First-principles data

When triclinic Y2RuO5(O2) (P-1, no. 2) is calculated with r2SCAN+rVV10, the ρ_calc is 5.26 g cm⁻³, the energy above the lowest-energy combination of other phases is 41 meV atom⁻¹ and the cohesive energy (E_coh) is 5.91 eV/atom.